| crystal | system | functional | remark | result |
|---|---|---|---|---|
| thermal atomic layer deposition of molybdenum on Mo(110) from bis(cyclopentadienyl)molybdenum dichloride and then SiH(CH3)3 | doses: 10 Pa for 2 s then 100 Pa for 10 s, with 5 s purges | a mean-field microkinetic model on r2SCAN+rVV10//rev-vdW-DF2 (worse than guessing on published processes) | this model missed its lab check; the precursor already loosens a ligand as it lands; the model has no sink for the precursor's carbon, so any that stays limits growth; no growth of Mo, with solid C favoured; that may be false, as this functional puts deposition too far uphill | net Mo growth per cycle at 100 °C 0.00 atoms/nm²; net Mo growth per cycle at 200 °C 0.00 atoms/nm²; net Mo growth per cycle at 300 °C 0.00 atoms/nm²; net Mo growth per cycle at 400 °C 0.00 atoms/nm² |
| thermal ALD of MoSi2 on Si-terminated hexagonal MoSi2(10-11) from MoH2Cp2, then SiH2I2 | doses: 10 Pa for 2 s then 100 Pa for 10 s, with 5 s purges | a mean-field microkinetic model on r2SCAN+rVV10//rev-vdW-DF2 (worse than guessing on published processes) | this model missed its lab check; growth from the precursor alone may be false; the model has no sink for the precursor's carbon, so any that stays limits growth; some by-products' volatility is assumed; saturation is unsure, as dense layers rebuild the surface; no growth of MoSi2, with solid C favoured; that may be false, as this functional puts deposition too far uphill; not yet steady | net Mo growth per cycle at 400 °C 0.016 atoms/nm²; net Si growth per cycle at 400 °C 0.031 atoms/nm² |